Simulation summary

r2SCAN gives SiC (space group Pa-3) a net magnetic moment μ of 0.0 μ_B/atom.
r2SCAN gives ZnInGaO<sub>4</sub> (indium gallium zinc oxide) (space group R3m, no. 160) a net magnetic moment μ of 0.0 μ_B/atom.
r²SCAN+rVV10 predicts that Cl<sub>3</sub>SrTl (space group Pnma, no. 62) has a net magnetic moment μ of 0.0 μ_B/atom.
r2SCAN predicts that C<sub>9</sub>Ta<sub>10</sub> (space group R-3m, no. 166) has a net magnetic moment μ of 0.0 μ_B/atom.